Calculated properties

HSE06 hybrid DFT run on La₃BiO₇ (No. 63), barium-on-lanthanum substitution (7-fold site), site fraction 1/12 (remark: doubtful: two programs disagree under PBEsol) finished: ΔE_sub = 4.7 eV
DFT-LDA run on WAlO₄ (No. 12), rhenium-on-tungsten substitution, site fraction 1/6 (remark: doubtful: it includes the strain energy of another functional's geometry) finished: ΔE_sub = 2.1 eV
r2SCAN meta-GGA run on ZrTi₃Au₄ (No. 99), hafnium-on-zirconium substitution, site fraction 1/4 finished: ΔE_sub = 0.0 eV
r2SCAN meta-GGA run on cubic CaSiO₃ perovskite, beryllium-on-silicon substitution, site fraction 1/7 finished: ΔE_sub = 4.9 eV